First-principles data

r2SCAN with spin–orbit coupling gives ReS2O9Cl (P-1) a valence spin splitting of 0.00 meV, a valence spin splitting coefficient α of 0.00 eV Å, a conduction spin splitting of 0.00 meV and a conduction spin splitting coefficient α of 0.00 eV Å.
r2SCAN with spin–orbit coupling gives K2NaBAs2 (C2/m) a valence spin splitting of 0.00 meV, a valence spin splitting coefficient α of 0.00 eV Å, a conduction spin splitting of 0.00 meV and a conduction spin splitting coefficient α of 0.00 eV Å.
r2SCAN with spin–orbit coupling gives Zn2As2O7 (C2/c) a valence spin splitting of 0.00 meV, a valence spin splitting coefficient α of 0.00 eV Å, a conduction spin splitting of 0.00 meV and a conduction spin splitting coefficient α of 0.00 eV Å.
r2SCAN with spin–orbit coupling gives Cs2NiP2 (Cmcm) a valence spin splitting of 0.00 meV, a valence spin splitting coefficient α of 0.00 eV Å, a conduction spin splitting of 0.00 meV and a conduction spin splitting coefficient α of 0.00 eV Å.
r2SCAN with spin–orbit coupling gives ordered MgTe0.5Se0.5 (R3m) a valence spin splitting of 0.00 meV and a conduction spin splitting of 0.00 meV.
r2SCAN with spin–orbit coupling gives Tl2ScInO6 (R3) a valence spin splitting of 30 meV, a conduction spin splitting of 0.00 meV and a conduction spin splitting coefficient α of 0.06 eV Å.
r2SCAN with spin–orbit coupling gives Ba2Ga6O11 (Pnnm) a valence spin splitting of 0.00 meV, a valence spin splitting coefficient α of 0.00 eV Å, a conduction spin splitting of 0.00 meV and a conduction spin splitting coefficient α of 0.00 eV Å.
r2SCAN with spin–orbit coupling gives Ta2RuPtSn2 (I-42d) a valence spin splitting of 51 meV, a valence spin splitting coefficient α of 0.27 eV Å and a conduction spin splitting of 0.00 meV.